When GeP3S4Y8(01-12) [R-3m] (terminated by Y4GePS2 over Y4P2S2) is calculated with r²SCAN, the E_vac − E_F is 3.03 eV.
We ran r²SCAN on the (010) surface of V3GeN [Cmcm] (ending in Ge over 2 V) and found that its E_vac − E_F is 4.68 eV.
We ran r²SCAN on Ge2LaRh2(001) [I4/mmm] (terminated by Ge over 2 Rh) and found that its E_vac − E_F is 4.58 eV.
We ran r²SCAN on Ni2Sc3Si3(001) [Cmcm] (terminated by ScSi over Sc) and found that its E_vac − E_F is 3.62 eV.
When the (001) surface of Fe6GeSi [P4/mmm] (ending in FeGe over 2 Fe) is calculated with r²SCAN, the E_vac − E_F is 4.04 eV.
We ran r²SCAN on CoGa5Sm(100) [P4/mmm] (terminated by 3 Ga over SmCoGa2) and found that its E_vac − E_F is 4.61 eV.
When the (0001) surface of CrRhAs [P-62m] (ending in Cr3As over Rh3As2) is calculated with r²SCAN, the E_vac − E_F is 4.04 eV.
When CaGe3Ir(101) [I4mm] (terminated by Ca over Ge) is calculated with r²SCAN, the E_vac − E_F is 2.80 eV.
When hexagonal close-packed Os(0001) (terminated by Os over Os) is calculated with r²SCAN, the E_vac − E_F is 5.34 eV. In the lab, the (0001) surface of Os (P63/mmc) shows a work function of 5.59 eV (single crystal, (0001) face).
When AuMg2(100) [Pnma] (terminated by Mg over Mg) is calculated with r²SCAN, the E_vac − E_F is 3.42 eV.
We ran r²SCAN on the (10-14) surface of Ag4InP10 [R3m] (ending in 3 P over Ag) and found that its E_vac − E_F is 5.33 eV.
When CuMg2Pd3(10-10) [P-3m1] (terminated by MgPd over PdCu) is calculated with r²SCAN, the E_vac − E_F is 3.87 eV.